Simulation summary

1. CH₃CHCHC on N/Ti-terminated TiN(100): rev-vdW-DF2 Bader charge on the adsorbate (net) -0.60 e, change in work function due to adsorption of one adsorbate per 1.07 nm² 0.40 eV, highest harmonic vibrational frequency of the adsorbate 2972 cm^-1
2. atomic F adsorbed on amorphous SiO2 with 4.1 Si-CH3 per nm², coverage 0.69 per nm²: r²SCAN+rVV10 (remark: one small patch, and a learned potential made the glass; at best metastable, as a reacted form is lower in r2SCAN+rVV10) Bader charge on the adsorbate (net, positive for electron loss) -0.86 e, adsorption-induced vacuum level shift 0.12 eV, absolute Hirshfeld spin moment of the adsorbate 0.01 μB
3. acetic acid adsorbed on bare θ-TaN(0001), ending in Ta, coverage 1.12 per nm², intact: r²SCAN+rVV10 (remark: the surface is metastable, as it has a lower form; at best metastable, as a reacted form is lower in r2SCAN+rVV10) Bader charge on the adsorbate (net, positive for electron loss) -1.18 e, work function change upon adsorption -1.15 eV
4. CH₃CHC/Mo(321): rev-vdW-DF2 Bader charge on the adsorbate (net) -1.22 e, change in work function due to adsorption of one adsorbate per 1.11 nm² -0.31 eV, highest harmonic vibrational frequency of the adsorbate 3024 cm^-1